Computed values

compound	symmetry	system	method	calculated widest gap near the Fermi level [eV]	calculated gap between filled and empty levels [eV]
NaLi2LaBi2	C2/m	neutral Li vacancy, 24-atom cell	SCAN+rVV10	0.336	0.000
Al₂Ga₅ScN₈	Cm	neutral v_N center (site 1 of 8), cell size N_atoms = 32	r²SCAN-L	1.041	0.406
SrGeN₂	P2₁/c	neutral Oᵢ center, cell size N_atoms = 32	DD-r²SCANH	4.484	4.484
Pb₆S₅Se	P3̄m1	I_S center (site 2 of 3), 1 of 15 replaced	LDA (VWN)	0.296	0.000